Calculated properties

Sr3CaO4 (space group Pm-3m) was studied in r2SCAN, where its mass density equals 4.64 g/cm^3, its formation energy with respect to competing phases equals 37 meV per atom and its cohesive energy equals 5.35 eV per atom.